{"compound": "hydroxylated α-phase Al₂O₃(0001) at 15.3 bridging OH per nm²", "system": "reaction O-H* + Sn(iPr)(NMe2)3 → O-Sn(iPr)(NMe2)2* + HNMe2 (first ligand exchange), simulation box cross-sectional area: 1.37 nm2", "method": "RPBE//r²SCAN+rVV10", "remark": "r2SCAN+rVV10 missed its lab check on barriers; the saddle may be that of another motion", "activation barrier (from the adsorbed state) [eV]": 0.94, "transition-state energy (relative to the separated reactants) [eV]": 1.60, "reverse barrier (from the adsorbed products) [eV]": -0.26}
{"compound": "hydrogen-terminated germanium (111) with one Ge-H bond per top-layer atom", "system": "etch step (*Ge)3GeCl + Cl2(g) → (*Ge)2GeCl2 + *GeCl (Cl2 breaking the Ge-Ge back bond), simulation box with 1.25 nm² in-plane area", "method": "HSE06-D3(BJ)//r²SCAN+rVV10 with a ωB97M-V cluster correction", "remark": "r2SCAN+rVV10 missed its lab check on barriers; a lower path may exist", "activation barrier (from the adsorbed state) [eV]": 1.36, "transition-state energy (relative to the separated reactants) [eV]": 1.14, "overall barrier (largest rise from any state to a later one) [eV]": 1.36}
{"compound": "β-Si₃N₄(0001) with NH₂ at 6.0 × 10¹⁴ cm⁻² and NH at 6.0 × 10¹⁴ cm⁻²", "system": "reaction N-Si(SiCl3)(NH2)2* + NH3 → N-Si(NH2)3* + SiHCl3 (co-reactant's ligand exchange; following N-H* + Si2Cl6 → N-Si(SiCl3)Cl2* + HCl and then N-Si(SiCl3)Cl2* + NH3 → N-Si(SiCl3)Cl(NH2)* + HCl and then N-Si(SiCl3)Cl(NH2)* + NH3 → N-Si(SiCl3)(NH2)2* + HCl; the grafted Si is bonded to one NH of the surface; SiCl3 = trichlorosilyl), simulation box cross-sectional area: 1.50 nm2", "method": "HSE06-D3(BJ)//r²SCAN+rVV10", "remark": "r2SCAN+rVV10 missed its lab check on barriers", "activation barrier (from the adsorbed state) [eV]": 0.69, "transition-state energy (relative to the separated reactants) [eV]": 0.26, "reverse barrier (from the adsorbed products) [eV]": 1.13, "overall barrier (largest rise from any state to a later one, desorption included) [eV]": 0.72}
{"compound": "α-cristobalite SiO2(101) with 4.9 single silanols per nm²", "system": "reaction O-Mn(iPr-amd)* + H2 → O-MnH* + HiPr-amd (co-reactant's ligand exchange; following O-H* + Mn(iPr-amd)2 → O-Mn(iPr-amd)* + HiPr-amd; the grafted Mn is bonded to one O and one OH of the surface; iPr-amd = N,N'-diisopropylacetamidinato), 1.63 nm² cell", "method": "HSE06-D3(BJ)//r²SCAN+rVV10", "remark": "r2SCAN+rVV10 missed its lab check on barriers; a lower path may exist", "activation barrier (from the adsorbed state) [eV]": 1.03, "transition-state energy (relative to the separated reactants) [eV]": 0.93, "reverse barrier (from the adsorbed products) [eV]": 0.99, "overall barrier (largest rise from any state to a later one, desorption included) [eV]": 1.55}
{"compound": "otherwise adsorbate-free Si(001)-(2×1)", "system": "reaction SiH2Cl* → SiH2* + Cl* (decomposition of an adsorbed fragment; the group's Cl moves to a surface Si atom that is three or more bonds from its site, and its Si atom bonds to a surface Si atom that is two bonds from its site) at the two atoms of one dimer (Si-SiH2Cl and Si-Cl), slab model with a 2.36 nm² lateral cell", "method": "HSE06-D3(BJ)//r²SCAN+rVV10", "remark": "r2SCAN+rVV10 missed its lab check on barriers; a state with two lone dangling bonds may have a lower, spin-polarized form; the reference surface relaxed to a lower form", "activation barrier [eV]": 0.55, "reverse barrier [eV]": 1.05}